DFT results

NiCu4Al5 in P4/mmm by r2SCAN meta-GGA -> volume 13 Å³/atom
Hf4Ru7Ge6 in Im-3m, Y substituting for Hf, 1 in 8 by DFT (PBEsol) -> substitution energy 0.0 eV
Cs4Ca2Cl4IBr3 in Amm2 by MACE-MPA-0 (machine-learned potential) -> formation energy -2.2 eV/atom
InGeTe3 in R-3, sheet, thickness 1 layer by TM -> ionization energy 5.3 eV
Ba3Zr2TiO9 in P-3m1, Gd_Ba center (site 2 of 2), 1 of 9 replaced by RS-DDH (remark: doubtful: the result may have an error that comes from the set-up or the analysis) -> calculated widest gap near the Fermi level 4.189 eV
LaCu2Sb2 in Cmme, Bi_Sb center (4-fold site), 1 of 12 replaced by PET-OMat-S (machine-learned potential) -> substitution energy 0.5 eV
ScAsTe in P4/nmm, (100) surface, 5.8 Å film by HSE06 hybrid DFT -> work function 4.8 eV
VW3N4 in Imm2 by r2SCAN+SOC -> calculated band gap 0.0 eV
Mg3SeTe2 in Cc by HSE06 hybrid DFT -> calculated widest gap near the Fermi level 3.153 eV, calculated gap between filled and empty levels 3.153 eV
Ba2EuReO6 in Fm-3m by DFT (PBEsol) (remark: not the ground state) -> formation energy -2.6 eV/atom
Ga7P3As4 in Imm2, Be_Ga center (site 4 of 7), 1 of 14 replaced by PET-OMat-S (machine-learned potential) -> substitution energy 0.6 eV
Hf3Sb in I-4, (100)-oriented surface, d_slab = 11.1 Å by DFT (PBEsol) -> surface energy 1.8 J/m2
CaS2 in Immm by HSE06 hybrid DFT -> calculated band gap 1.2 eV
TaV2Ru in F-43m, neutral v_V center (next to 4 Ta and 4 V), 32-atom simulation cell, with respect to the elemental phases by DFT (PBEsol) -> formation energy 2.0 eV
Ta2AlO6 in P42/mnm, (100)-oriented surface, d_slab = 9.3 Å by DFT-LDA -> ionization energy 5.2 eV
Ag2V3S6Te in P-62m, N_S center (4-fold site), N doping level: 5.56% by HSE06 hybrid DFT -> density of states within about 0.4 eV of the Fermi level 0.269 states/eV per atom
MgTiPtPd in F-43m, neutral Pt_Mg center, supercell size: 32 atoms by DFT (PBEsol) -> density of states within about 0.4 eV of the Fermi level 0.774 states/eV per atom
CdAs2 in I4122, Ru substituting for Cd, 1 in 8 by AM05 -> calculated gap between filled and empty levels 0.000 eV
Ta4FeP in P4/mcc, neutral Fe-on-Ta antisite, 24-atom cell by r2SCAN meta-GGA (remark: doubtful) -> mean outward shift of the defect site's first shell of neighbours -0.017 Å, largest shift of a host atom 0.098 Å
Pd3S in Cmcm, Br_S center, 1 of 8 replaced by PET-OMAD-S (machine-learned potential) -> substitution energy 1.7 eV
Ba4BiI5 in Immm by r2SCAN meta-GGA -> formation energy -2.0 eV/atom
Nb3NiSe6 in P6322, Co_Ni center, 1 of 4 replaced by HSE06 hybrid DFT (remark: not the ground state) -> net spin moment of the cell 8.295 μB, largest spin moment on one atom 2.415 μB
La2Pd6B in R-3m, (0001)-oriented surface, d_slab = 20.5 Å by DFT (PBEsol) -> density of states within about 0.2 eV of the Fermi level 0.355 states/eV per atom
ScUCu4Si4 in Imma by DFT (PBEsol) -> calculated band gap 0.0 eV